{"compound": "atomic I on TaSi2(10-12), Si termination, precovered by 7.9 Si per nm²", "system": "slab area 1.53 × 10⁻¹⁴ cm² per cell", "method": "r²SCAN+rVV10//rev-vdW-DF2", "remark": "the same calculation in rev-vdW-DF2 missed its lab check on clean surfaces; the surface itself rearranges", "adsorption energy, with more negative values meaning stronger binding [eV]": -2.54, "change in adsorption energy relative to the clean surface (positive = weaker binding) [eV]": 0.27}
{"compound": "TiI4 on I-covered, Si-terminated TiSi2(111) (C54 phase, I coverage 5.9 nm⁻²)", "system": "slab area 1.36 × 10⁻¹⁴ cm² per cell", "method": "rev-vdW-DF2", "remark": "the layer has a lower arrangement that the search missed", "r_max(Ti–I), adsorbate-internal bonds [Å]": 2.56}
{"compound": "wurtzite GaN", "space_group": "P63mc", "system": "F on N's site next to F on N's site, charge +1, spin 1/2, about C1 symmetry, nucleus: Ga with 3 N at 1.97 to 1.99 Å and 1 Ga at 2.51 Å, 3.13 Å from the atom with the most spin", "method": "r²SCAN on HSE06 geometries", "remark": "this charge is never the stable one; the isotropic part lacks core polarization; in a test radical the isotropic part was over 25% off the all-electron value", "isotropic hyperfine parameter a(⁶⁹Ga) [MHz]": 78.1, "anisotropic part (A∥ − a_iso)/2 of the ⁶⁹Ga hyperfine interaction [MHz]": 21.2}
{"compound": "molybdenum (Mo)", "space_group": "Im-3m", "system": "(100) cleavage with Ir replacing Mo atoms at the fracture plane, Γ_Ir = 2.52 nm⁻² (1 per 4 primitive 2D cells), cell charge q = 0, cleaved between atomic planes spaced by 1.58 Å", "method": "r²SCAN+rVV10 on r²SCAN geometries", "remark": "the same calculation in r2SCAN missed its lab check; r2SCAN probably overstates the clean faces' magnetism", "change in relaxed work of separation per Ir atom (bulk-to-surface segregation energy, negative if embrittling) [eV]": -1.52, "relaxed (W_sep − W_sep,pure)/W_sep,pure [%]": -8.2}
{"compound": "intermediate of the gas-phase protolysis Ti(N(CH3)2)3Cp + HI → Ti(N(CH3)2)2CpI + HN(CH3)2", "system": "singlet state, with the old Ti-N and the new H-N as its only reacting bonds", "method": "ωB97X-D3(BJ)", "r(Ti–N) of the scissile bond [Å]": 2.14, "MBO of the Ti–N bond that breaks in the reaction": 0.57, "r(H–I) of the scissile bond [Å]": 2.32, "MBO of the H–I bond that breaks in the reaction": 0.40, "Ti-I internuclear distance for the bond formed in going from reactants to products [Å]": 4.45, "Ti-I Mayer bond order (bond formed by the reaction)": 0.08}
{"compound": "amorphous In-Ga-O with In:Ga = 3:1", "system": "In atom (bonded to 5 O; to 6 O without the defect; 2.67 Å from the defect) at an O vacancy (charge +2; the missing O was bonded to 3 In and 1 Ga; nearest metals Ga at 2.0 Å, In at 2.3 Å, In at 2.7 Å, In at 2.8 Å and In at 3.1 Å)", "method": "LAK on r²SCAN geometries", "remark": "such values missed their lab check, which had only other elements; a learned potential made the glass", "¹¹⁵In NMR quadrupolar coupling parameter C_Q [MHz]": 312}
{"compound": "diffusion of the interstitial N along the coincidence interface of IrAl(110) with O-terminated α-quartz SiO2(0001)", "system": "domain-matched at 10:6 surface unit cells, 0° twist, SiO2 carrying strains of 1.4% and -0.6%", "method": "PBEsol", "remark": "the same calculation in r2SCAN missed its lab check; an idealized interface", "migration energy barrier in the [001] direction [eV]": 2.18, "migration energy barrier in the [1-10] direction [eV]": 1.97, "migration barrier along the easiest direction, referenced to bulk [eV]": 1.48, "migration barrier in the easiest direction minus the bulk's, plus the segregation energy [eV]": -1.74}
{"compound": "single Zr adatom at an A step (with a square microfacet) of Pt(111)", "method": "RPBE", "remark": "the same calculation in r2SCAN+rVV10 missed its lab check on metal adatoms; the adatom is metastable, as it's lower once it enters or rearranges the surface", "adatom binding energy at the foot of the step, relative to the free atom (negative if bound) [eV]": -8.596}